Calculated properties

compound & space group & case & functional & remark & result \\
\hline
Ta-Cu compound Ta₅Cu & P4/mmm, No. 123 & - & HSE06 & - & density of states within about 0.2 eV of the Fermi level 0.881 states/eV per atom \\
W-Ni compound WNi₃ & P6₃/mmc, No. 194 & under biaxial strain of +3.6% in the (112̄0) plane & PBEsol & - & density of states within about 0.2 eV of the Fermi level 0.894 states/eV per atom; energy relative to the unstrained cell 40.25 meV/atom; mean in-plane stress, positive in tension 15.32 GPa \\
MoPSb & Cmc2₁, No. 36 & under biaxial strain of -0.8% in the (100) plane & PBEsol & - & density of states within about 0.2 eV of the Fermi level 0.228 states/eV per atom; energy relative to the unstrained cell 2.204 meV/atom; mean in-plane stress, positive in tension -2.415 GPa \\
Pd-Au-In compound PdAu₆In₂ & C2/m, No. 12 & - & PBEsol & - & density of states within about 0.2 eV of the Fermi level 0.284 states/eV per atom \\
La₂Ni₂SnSiAs₂ & P4mm, No. 99 & (001) plane strained biaxially by +1%, remaining dimensions unchanged & r²SCAN & - & density of states within about 0.2 eV of the Fermi level 0.576 states/eV per atom; energy relative to the unstrained cell 2.659 meV/atom; mean in-plane stress, positive in tension 1.889 GPa \\
hafnium titanium zirconium silicide HfTiZr₄Si₄ & P4/m, No. 83 & under biaxial strain of -2% in the (001) plane & rev-vdW-DF2 & - & density of states within about 0.2 eV of the Fermi level 0.915 states/eV per atom \\
Ni-Pt-Cu compound Ni₃Pt₄Cu & P4/mmm, No. 123 & under uniaxial strain of +3% in the [001] direction & r²SCAN & - & density of states within about 0.2 eV of the Fermi level 0.916 states/eV per atom; spin polarisation near the Fermi level -59.07 %; largest spin moment on one atom 1.006 μB \\
La-Sn compound LaSn & Cmcm, No. 63 & under +1.5% shear between [100] and [010] & SCAN+rVV10 & - & density of states within about 0.2 eV of the Fermi level 0.739 states/eV per atom; mean Fermi velocity 3.617 10⁵ m/s \\
Ca-Pd-Au-In compound Ca₂PdAu₃In₂ & P3m1, No. 156 & under biaxial strain of +2% in the (0001) plane & TM & - & density of states within about 0.2 eV of the Fermi level 0.481 states/eV per atom \\
Ta-Au compound TaAu₂ & Cmmm, No. 65 & using the TaRh₂ cell parameters & PBEsol & - & density of states within about 0.2 eV of the Fermi level 0.846 states/eV per atom \\
V₅C₄N & R3̄m, No. 166 & - & HSE06 & - & density of states within about 0.2 eV of the Fermi level 0.478 states/eV per atom \\
Cr-Ir compound Cr₃Ir & Pm3̄m, No. 221 & - & rSCAN & - & density of states within about 0.2 eV of the Fermi level 1.167 states/eV per atom; mean Fermi velocity 4.159 10⁵ m/s \\
Mn5GaAl4 & P4/mmm & - & WC & - & density of states within about 0.2 eV of the Fermi level 1.146 states/eV per atom; spin polarisation near the Fermi level -52.96 %; largest spin moment on one atom 2.194 μB \\
Mg2HfZrRh2Ga2 & P-4m2 & - & PBEsol & - & density of states within about 0.2 eV of the Fermi level 0.542 states/eV per atom \\
NbMoS2Se2 & R3m & at 3 GPa & r2SCAN+rVV10 & - & density of states within about 0.2 eV of the Fermi level 0.458 states/eV per atom \\
W-Al compound WAl₅ & R32, No. 155 & under biaxial strain of -2% in the (101̄0) plane & OFR2 & - & density of states within about 0.2 eV of the Fermi level 0.249 states/eV per atom; energy relative to the unstrained cell 12.05 meV/atom; mean in-plane stress, positive in tension -6.270 GPa \\
scandium nitride Sc₃N & R3̄c, No. 167 & - & r²SCAN & doubtful: the average over energy may be far from the value at the Fermi level itself, and can even change the other way & density of states within about 0.2 eV of the Fermi level 1.168 states/eV per atom \\
strontium manganese phosphide SrMnP & P4/nmm, No. 129 & under 4.5 GPa & PBEsol+SOC & - & density of states within about 0.2 eV of the Fermi level 0.606 states/eV per atom; largest spin moment on one atom 1.552 μB; largest orbital moment on one atom, in size 0.021 μB \\
TaIr & Cmcm & - & HSE03 & - & density of states within about 0.2 eV of the Fermi level 0.416 states/eV per atom; mean Fermi velocity 3.740 10⁵ m/s; shear modulus (Hill average) 116.3 GPa; Young's modulus (Hill average) 306.8 GPa; Poisson's ratio (Hill average) 0.319; longitudinal speed of sound in a polycrystal 4.802 km/s \\
hafnium rhodium silver silicide HfRh₄Ag₂Si & P4/mmm, No. 123 & - & rMS-RPBEl & - & density of states within about 0.2 eV of the Fermi level 0.561 states/eV per atom \\
strontium lanthanum ruthenium germanide SrLaRu₂Ge₂ & P4mm, No. 99 & under +2.25% shear between [100] and [001] & r²SCAN & - & density of states within about 0.2 eV of the Fermi level 0.691 states/eV per atom; energy relative to the unstrained cell 0.895 meV/atom; shear stress 0.553 GPa \\
zirconium hafnium sulfide ZrHf₂S & Cmcm, No. 63 & - & r²SCAN & - & density of states within about 0.2 eV of the Fermi level 0.505 states/eV per atom; shear modulus (Hill average) 63.16 GPa; Young's modulus (Hill average) 163.2 GPa; Poisson's ratio (Hill average) 0.292; longitudinal speed of sound in a polycrystal 4.527 km/s; transverse speed of sound in a polycrystal 2.454 km/s \\
aluminum boride AlB₂ & P6/mmm, No. 191 & under uniaxial strain of +3% in the [112̄0] direction & r2SCAN+rVV10 & - & density of states within about 0.2 eV of the Fermi level 0.116 states/eV per atom; energy relative to the unstrained cell 13.55 meV/atom; uniaxial stress, positive in tension 16.52 GPa \\
Sr-Ag-Ga compound SrAg₃Ga & I4mm, No. 107 & using the SrZn₃Ga cell parameters & PBEsol & - & density of states within about 0.2 eV of the Fermi level 0.449 states/eV per atom \\